{"compound": "Sb3AsTe3", "space_group": "R-3m, no. 166", "method": "rev-vdW-DF2", "ΔH_f [eV atom⁻¹]": -0.07}